Computed values

Experiment gives AgGaP2Se6 (β, trigonal) a density of 5.05 g/cm³ (calculated from lattice parameters, X-ray density). r²SCAN+D3(BJ) predicts that monoclinic AgGaP₂Se₆ (C2, No. 5) has a D_calc of 5.008 g cm⁻³, a mean NN distance of 2.304 Å, a unit-cell parameter a of 6.359 Å, a b of 11.03 Å, a unit-cell parameter c of 7.046 Å and an angle between the a and c axes of the conventional cell of 106.8 °.
r2SCAN meta-GGA gives tetragonal Ti₂Ru₄RhAl₃ (P4mm, No. 99) a D_calc of 8.256 g cm⁻³, a mean NN distance of 2.595 Å, a unit-cell parameter a of 3.028 Å, a unit-cell parameter c of 15.00 Å and a mean bond length between the Rh site and its 14 nearest neighbours of 2.808 Å.
Experiment gives unstrained TaC (fcc, Fm-3m) a density of 14.5 g/cm³. r2SCAN meta-GGA gives rock-salt TaC (Fm-3m) (-1.6% biaxial strain in the (110) plane) a D_calc of 14.73 g cm⁻³, a mean NN distance of 2.195 Å, a distance from carbon to the closest atom in its first coordination shell of 2.195 Å, a longest C–neighbour distance in the first coordination sphere of 2.226 Å and a strain component in the direction normal to (110) of 1.121 %.
r2SCAN meta-GGA predicts that Hf4Si2CN (P-3m1) has a D_calc of 10.94 g cm⁻³, a mean NN distance of 2.389 Å, a unit-cell parameter a of 3.238 Å, a unit-cell parameter c of 13.30 Å and a mean bond length between the Hf site and its 3 nearest neighbours of 2.261 Å.
DFT (PBEsol) gives orthorhombic TaMo₂Pt (Ama2, No. 40) a D_calc of 14.92 g cm⁻³, a mean NN distance of 2.569 Å, a unit-cell parameter a of 4.987 Å, a b of 7.122 Å, a unit-cell parameter c of 7.118 Å and an average distance between Mo and its 14 nearest neighbours of 2.915 Å.
r2SCAN meta-GGA predicts that monoclinic Na₂InScSeS₃ (Pm, No. 6) has a D_calc of 3.706 g cm⁻³, a mean NN distance of 2.689 Å, a unit-cell parameter a of 6.657 Å, a b of 3.830 Å, a unit-cell parameter c of 7.064 Å and an angle between the a and c axes of the conventional cell of 108.6 °.
DFT (PBEsol) predicts that rhombohedral Ba₂Mg₃Si (R3̄m, No. 166) has a D_calc of 3.680 g cm⁻³, a mean NN distance of 3.231 Å, a unit-cell parameter a of 6.078 Å, a unit-cell parameter c of 15.89 Å and a mean bond length between the Si site and its 6 nearest neighbours of 3.177 Å.
r2SCAN meta-GGA gives tetragonal Hf₂MoSb (P4/mmm, No. 123) a D_calc of 12.04 g cm⁻³, a mean NN distance of 2.953 Å, a unit-cell parameter a of 3.596 Å, a unit-cell parameter c of 6.128 Å and a mean bond length between the Mo site and its 10 nearest neighbours of 2.962 Å.
DFT (PBEsol) gives orthorhombic Li₆BiSb (Pmmn, No. 59) (2:2 superlattice) a D_calc of 4.365 g cm⁻³, a mean NN distance of 2.819 Å, a unit-cell parameter a of 4.648 Å, a b of 6.556 Å, a unit-cell parameter c of 9.297 Å and an average distance between Sb and its 8 nearest neighbours of 2.827 Å.
r2SCAN meta-GGA predicts that orthorhombic Hf₂P₂TeSe (Imm2, No. 44) has a D_calc of 8.640 g cm⁻³, a mean NN distance of 2.646 Å, a unit-cell parameter a of 3.586 Å, a b of 5.125 Å, a unit-cell parameter c of 13.08 Å and a mean bond length between the Hf site and its 9 nearest neighbours of 2.829 Å.
r2SCAN meta-GGA predicts that BaSc2Y (P4/mmm) has a D_calc of 3.806 g cm⁻³, a mean NN distance of 3.442 Å, a unit-cell parameter a of 4.027 Å, a unit-cell parameter c of 8.507 Å and a mean bond length between the Sc site and its 13 nearest neighbours of 3.697 Å.
Experimentally, unstrained MgSe (rock salt, Fm-3m) has a density of 4.21 g/cm³. r2SCAN meta-GGA predicts that zinc-blende magnesium selenide ((110)-plane biaxial strain: +3%) has a D_calc of 3.161 g cm⁻³, a mean NN distance of 2.590 Å, a distance from selenium to the closest atom in its first coordination shell of 2.590 Å, a longest Se–neighbour distance in the first coordination sphere of 2.619 Å and a strain component in the direction normal to (110) of -2.340 %.
Experiment gives PbHOBr (rhombic (laurionite-type, bromolaurionite), Pnma) a density of 6.721 g/cm³ (single crystal, 292 K, printed as specific gravity). HSE06 hybrid DFT gives hexagonal PbHOBr (P6₃mc, No. 186) a D_calc of 6.162 g cm⁻³, a mean NN distance of 1.841 Å, a unit-cell parameter a of 4.228 Å, a unit-cell parameter c of 10.59 Å and a mean bond length between the Pb site and its 3 nearest neighbours of 2.522 Å.
Experimentally, unstrained MgO2 (Pa-3) has a density of 3.3 g/cm³. r2SCAN meta-GGA gives cubic magnesium dioxide (MgO₂) (Pa3̄, No. 205) ((001)-plane biaxial strain: -3%) a D_calc of 3.469 g cm⁻³, a mean NN distance of 1.666 Å, a distance from magnesium to the closest atom in its first coordination shell of 2.021 Å, a longest Mg–neighbour distance in the first coordination sphere of 2.086 Å and a strain component in the direction normal to (001) of 1.934 %.
r²SCAN+D3(BJ) gives trigonal GeSnS₂Te₂ (P3m1, No. 156) a D_calc of 5.453 g cm⁻³, a mean NN distance of 2.683 Å, a unit-cell parameter a of 3.753 Å, a unit-cell parameter c of 12.75 Å and a mean bond length between the Ge site and its 6 nearest neighbours of 2.767 Å.
r2SCAN meta-GGA gives monoclinic K₂HSeI (P2₁/m, No. 11) a D_calc of 2.845 g cm⁻³, a mean NN distance of 2.482 Å, a unit-cell parameter a of 6.978 Å, a b of 5.092 Å, a unit-cell parameter c of 9.439 Å and an angle between the a and c axes of the conventional cell of 97.09 °.